{"formula": "ordinary Si-Si bond with one extra Cl, near the interface of Si4O5N2 with Si(001)", "case": "in the silicon, 1.0 Å away from interface 1", "xc": "HSE06", "remark": "one site in one model; the defect moves or rebonds away from this site; its rebonding leaves an atom further out short of a bond; not checked against measurements", "Cl binding energy at fixed charge state q = 0 (free-atom reference, positive = bound) [eV]": 1.41}
{"formula": "Ga DB (N_3 back-bonds) with added Cl, SiO2 on polar GaN, near-interface", "case": "at a depth of 0.6 Å in GaN, measured from interface 1 between its Ga face (0001) and SiO2", "xc": "HISS", "remark": "one site in one model; the site was built around H, so may be tight; a lower structure may be missing; the passivant also bonds to other atoms; not checked against measurements", "Cl binding energy at fixed charge state q = +1 (free-atom reference, positive = bound) [eV]": 0.86, "energy cost of removing the bound Cl as a free atom with the Fermi energy at the valence band edge Ev of GaN [eV]": 0.98}
{"formula": "(V_N + Cl) near the interface of polar-oriented Al0.25Ga0.75N with overlying Si3N4", "case": "interface 1, a-Si3N4 on the metal face of Al0.25Ga0.75N(0001), 1.2 Å into the Si3N4", "xc": "HSE06", "remark": "one site in one model; not checked against measurements", "Cl binding energy at fixed charge state q = +2 (free-atom reference, positive = bound) [eV]": 3.98, "Cl binding energy at fixed charge state q = +1 (free-atom reference, positive = bound) [eV]": 1.22, "energy cost of removing the bound Cl as a free atom with the Fermi energy at the valence band edge Ev of Al0.25Ga0.75N [eV]": 2.63, "Cl binding energy Eb (free-atom reference, positive if bound, EF at Al0.25Ga0.75N midgap) [eV]": 2.83}
{"formula": "an O vacancy with added Cl near the interface of Al2O3 on Si(001)", "case": "0.2 Å into the amorphous Al2O3 from interface 1, the upper (001) face of Si against Al2O3", "xc": "HSE06", "remark": "one site in one model; not checked against measurements", "Cl binding energy at fixed charge state q = 0 (free-atom reference, positive = bound) [eV]": 0.80, "energy gained on binding a free chlorine atom when the Fermi level lies at the valence band maximum of silicon [eV]": 2.09, "Cl binding energy with respect to the isolated atom, Fermi energy at the centre of the Si band gap (positive if binding is favourable) [eV]": 1.52, "energy required to remove Cl as a free atom with EF at the bottom of the Si conduction band [eV]": 1.15}
{"formula": "a regular Si-Si bond with added Cl near the interface of SiO2 on Si0.75Ge0.25(001) strained to Si", "case": "1.6 Å into the Si0.75Ge0.25 from interface 1", "xc": "HISS", "remark": "one site in one model; the passivant doesn't stay bonded at the defect; its depth differs with its charge; not checked against measurements", "binding energy relative to an isolated Cl atom with the Fermi level at the conduction band minimum of Si0.75Ge0.25 (positive = bound) [eV]": 1.94}
{"formula": "C dangling bond (backed by three Si, a C adatom over a second-layer C) with added Cl near the interface of SiO2 on the polar faces of 4H-SiC", "case": "0.4 Å into the amorphous SiO2 from interface 1, the Si face (0001) of 4H-SiC against SiO2", "xc": "HSE06", "remark": "one site in one model; the site was built around H, so may be tight; a lower structure may be missing; a nearby site is lower; a lower state of another sort isn't counted; not checked against measurements", "Cl binding energy at fixed charge state q = +1 (free-atom reference, positive = bound) [eV]": 0.49}
{"formula": "Cl-decorated V_S near the interface between amorphous HfO2 and monolayer WS2", "case": "located in the single layer of WS2, 1.5 Å off interface #1", "xc": "r2SCAN+rVV10", "remark": "one site in one model; includes a wider rearrangement of the stack; its depth differs with its charge; not checked against measurements", "Cl binding energy at fixed charge state q = -1 (free-atom reference, positive = bound) [eV]": 3.58, "Cl binding energy at fixed charge state q = -2 (free-atom reference, positive = bound) [eV]": 4.14, "Cl binding energy vs. the free atom, positive when bound, EF at the 1L-WS2 CBM [eV]": 3.94}